DFT results

formula	space group	method	result
BaMgMnTe$_{3}$	Cmcm, #63	r2SCAN+rVV10	RMS atomic displacement (Mn, a axis, 298 K) 0.112 Å; root-mean-square displacement of manganese atoms along b at 298 K 0.120 Å; Mn c-axis RMS displacement at 298 K 0.132 Å; RMS atomic displacement (Te, a axis, 298 K) 0.114 Å; root-mean-square displacement of tellurium atoms along b at 298 K 0.119 Å; Te c-axis RMS displacement at 298 K 0.114 Å
LaAlIrO$_{6}$	P$\bar{3}$1c, #163	r²SCAN	La c-axis RMS displacement at 298 K 0.067 Å; r.m.s. amplitude of thermal vibration of La transverse to the c-axis at T = 298 K 0.093 Å; Al c-axis RMS displacement at 298 K 0.080 Å; r.m.s. amplitude of thermal vibration of Al transverse to the c-axis at T = 298 K 0.068 Å; Ir c-axis RMS displacement at 298 K 0.069 Å; r.m.s. amplitude of thermal vibration of Ir transverse to the c-axis at T = 298 K 0.058 Å
SrPdO$_{3}$	Cmcm, #63	r²SCAN	RMS atomic displacement (O, a axis, 298 K) 0.074 Å; root-mean-square displacement of oxygen atoms along b at 298 K 0.072 Å; O c-axis RMS displacement at 298 K 0.072 Å
PbZrO$_{3}$	R$\bar{3}$, #148	r2SCAN+rVV10	Pb c-axis RMS displacement at 298 K 0.110 Å; r.m.s. amplitude of thermal vibration of Pb transverse to the c-axis at T = 298 K 0.096 Å; Zr c-axis RMS displacement at 298 K 0.128 Å; r.m.s. amplitude of thermal vibration of Zr transverse to the c-axis at T = 298 K 0.071 Å; O c-axis RMS displacement at 298 K 0.141 Å; r.m.s. amplitude of thermal vibration of O transverse to the c-axis at T = 298 K 0.097 Å
Mn$_{2}$CrSbO$_{6}$	P2$_{1}$/c, #14	r2SCAN+U	RMS atomic displacement (Mn, a axis, 298 K) 0.079 Å; root-mean-square displacement of manganese atoms along b at 298 K 0.076 Å; Mn c-axis RMS displacement at 298 K 0.086 Å; RMS atomic displacement (Cr, a axis, 298 K) 0.055 Å; root-mean-square displacement of chromium atoms along b at 298 K 0.054 Å; Cr c-axis RMS displacement at 298 K 0.055 Å
TiPtSi	Pnma, #62	r²SCAN	RMS atomic displacement (Ti, a axis, 298 K) 0.062 Å; root-mean-square displacement of titanium atoms along b at 298 K 0.072 Å; Ti c-axis RMS displacement at 298 K 0.064 Å; RMS atomic displacement (Pt, a axis, 298 K) 0.060 Å; root-mean-square displacement of platinum atoms along b at 298 K 0.060 Å; Pt c-axis RMS displacement at 298 K 0.061 Å
SrMg$_{2}$Au	Cmcm, #63	r²SCAN	RMS atomic displacement (Sr, a axis, 298 K) 0.117 Å; root-mean-square displacement of strontium atoms along b at 298 K 0.106 Å; Sr c-axis RMS displacement at 298 K 0.125 Å; RMS atomic displacement (Mg, a axis, 298 K) 0.114 Å; root-mean-square displacement of magnesium atoms along b at 298 K 0.133 Å; Mg c-axis RMS displacement at 298 K 0.109 Å
KMoO$_{2}$(AsO$_{4}$)	Pnma, #62	r²SCAN	RMS atomic displacement (K, a axis, 298 K) 0.152 Å; root-mean-square displacement of potassium atoms along b at 298 K 0.129 Å; K c-axis RMS displacement at 298 K 0.172 Å; RMS atomic displacement (Mo, a axis, 298 K) 0.078 Å; root-mean-square displacement of molybdenum atoms along b at 298 K 0.072 Å; Mo c-axis RMS displacement at 298 K 0.084 Å
CaRu$_{2}$O$_{6}$	Pnma, #62	r²SCAN	RMS atomic displacement (Ca, a axis, 298 K) 0.087 Å; root-mean-square displacement of calcium atoms along b at 298 K 0.073 Å; Ca c-axis RMS displacement at 298 K 0.070 Å; RMS atomic displacement (Ru, a axis, 298 K) 0.053 Å; root-mean-square displacement of ruthenium atoms along b at 298 K 0.055 Å; Ru c-axis RMS displacement at 298 K 0.056 Å
Sc2Co3Si	P63/mmc	r²SCAN	Sc c-axis RMS displacement at 298 K 0.077 Å; r.m.s. amplitude of thermal vibration of Sc transverse to the c-axis at T = 298 K 0.077 Å; Co c-axis RMS displacement at 298 K 0.068 Å; r.m.s. amplitude of thermal vibration of Co transverse to the c-axis at T = 298 K 0.072 Å; Si c-axis RMS displacement at 298 K 0.074 Å; r.m.s. amplitude of thermal vibration of Si transverse to the c-axis at T = 298 K 0.072 Å
BaSbSe$_{2}$F	P$\bar{1}$, #2	r2SCAN+rVV10	RMS atomic displacement (Se, a axis, 298 K) 0.122 Å; root-mean-square displacement of selenium atoms along b at 298 K 0.130 Å; Se c-axis RMS displacement at 298 K 0.155 Å; RMS atomic displacement (F, a axis, 298 K) 0.116 Å; root-mean-square displacement of fluorine atoms along b at 298 K 0.117 Å; F c-axis RMS displacement at 298 K 0.133 Å
K$_{2}$PdCl$_{4}$	P4/mmm, #123	r2SCAN+rVV10	K c-axis RMS displacement at 298 K 0.142 Å; r.m.s. amplitude of thermal vibration of K transverse to the c-axis at T = 298 K 0.163 Å; Pd c-axis RMS displacement at 298 K 0.140 Å; r.m.s. amplitude of thermal vibration of Pd transverse to the c-axis at T = 298 K 0.125 Å; Cl c-axis RMS displacement at 298 K 0.171 Å; r.m.s. amplitude of thermal vibration of Cl transverse to the c-axis at T = 298 K 0.138 Å
La3NiInS7	P63	r²SCAN	La c-axis RMS displacement at 298 K 0.103 Å; r.m.s. amplitude of thermal vibration of La transverse to the c-axis at T = 298 K 0.095 Å; Ni c-axis RMS displacement at 298 K 0.106 Å; r.m.s. amplitude of thermal vibration of Ni transverse to the c-axis at T = 298 K 0.098 Å; In c-axis RMS displacement at 298 K 0.085 Å; r.m.s. amplitude of thermal vibration of In transverse to the c-axis at T = 298 K 0.112 Å
CaCr$_{2}$O$_{4}$	Pnma, #62	r2SCAN+U	RMS atomic displacement (Ca, a axis, 298 K) 0.066 Å; root-mean-square displacement of calcium atoms along b at 298 K 0.061 Å; Ca c-axis RMS displacement at 298 K 0.069 Å; RMS atomic displacement (Cr, a axis, 298 K) 0.053 Å; root-mean-square displacement of chromium atoms along b at 298 K 0.052 Å; Cr c-axis RMS displacement at 298 K 0.052 Å
Y3In3ZrTe8	R-3m	r2SCAN+rVV10	Y c-axis RMS displacement at 298 K 0.115 Å; r.m.s. amplitude of thermal vibration of Y transverse to the c-axis at T = 298 K 0.099 Å; In c-axis RMS displacement at 298 K 0.142 Å; r.m.s. amplitude of thermal vibration of In transverse to the c-axis at T = 298 K 0.151 Å; Zr c-axis RMS displacement at 298 K 0.109 Å; r.m.s. amplitude of thermal vibration of Zr transverse to the c-axis at T = 298 K 0.106 Å
C$_{2}$H$_{12}$ClNNa$_{2}$O$_{8}$P$_{2}$	P2$_{1}$/m, #11	r2SCAN+rVV10	RMS atomic displacement (N, a axis, 298 K) 0.098 Å; root-mean-square displacement of nitrogen atoms along b at 298 K 0.121 Å; N c-axis RMS displacement at 298 K 0.133 Å; RMS atomic displacement (H, a axis, 298 K) 0.200 Å; root-mean-square displacement of hydrogen atoms along b at 298 K 0.203 Å; H c-axis RMS displacement at 298 K 0.178 Å